Simulation summary

- unsupported 8-cation-layer (010) slab cleaved from ferroelectric o-ZrO2 (Pca21), polar axis c, bare: HSE06 on r2SCAN+rVV10 geometries (remark: not checked against measurements; the k-mesh can miss a band edge) Eea relative to the bulk conduction-band edge (mean of both sides) 2.84 eV
- unsupported 6-cation-layer (100) slab cleaved from ferroelectric o-HfO2 (Pca21), polar axis c, bare: one-shot HSE06 on r2SCAN+rVV10 orbitals and geometries (remark: not checked against measurements; the k-mesh can miss a band edge) Eea relative to the bulk conduction-band edge (mean of both sides) 2.55 eV
- t-Hf0.5Zr0.5O2 (101) slab in vacuum (P42/nmc, 3 cation layers), indexed on a 3.6 × 3.6 × 5.2 Å cell, Hf and Zr in alternate planes, with 4 H2O taken up on each face per 45 Å² cell: HSE06 on r2SCAN+rVV10 geometries (remark: not checked against measurements; it may have no barrier to the lower form; sensitive to the arrangement of H; only metastable; the k-mesh can miss a band edge) electron affinity Eea of the termination with the higher vacuum energy, using the bulk conduction band edge 0.61 eV, E_vac − E_CBM(bulk) at the face with the lower vacuum level 0.57 eV